Computed values

crystal	space group	theory	result
rhombohedral AlInZn3Se5S	R3	r2SCAN	hole mass (harmonic mean over directions) 0.515 m_e; highest zone-centre vibration of the computed cell 361.1 cm⁻¹; energy of mixing from Zn3InAlSe6 and Zn3InAlS6 in the R3 structure 5.380 meV/atom
monoclinic ScCsTe2	C2/c	HSE06	hole mass (harmonic mean over directions) 1.172 m_e
monoclinic Si3GeN4	Pm	r2SCAN	hole mass (harmonic mean over directions) 0.420 m_e; highest zone-centre vibration of the computed cell 989.6 cm⁻¹; energy of mixing from SiN and GeN in the Pnnm structure 4.048 meV/atom
tetragonal BiGa2Co4Nb4Sb	I-4	r2SCAN	hole mass (harmonic mean over directions) 0.647 m_e; highest zone-centre vibration of the computed cell 292.0 cm⁻¹; energy of mixing from Nb2Co2GaSb and Nb2Co2GaBi in the I-42d structure 1.817 meV/atom